Calculated properties

Formula & System & Functional & Remark & Nuclear quadrupole interaction constant C_Q(¹¹⁵In) [MHz] \\
\hline
InGaZnO4 (amorphous, low density, 4.75 g/cm³) & In atom (bonded to 4 O; 3.31 Å from the defect) at interstitial H (charge -1; as H on metal; nearest metals In at 1.8 Å, Ga at 2.7 Å, Zn at 2.8 Å, Ga at 3.1 Å and In at 3.3 Å) & HSE06 on r2SCAN geometries & such values missed their lab check, which had only other elements; a learned potential made the glass; usually not the lowest form at this charge & 236 \\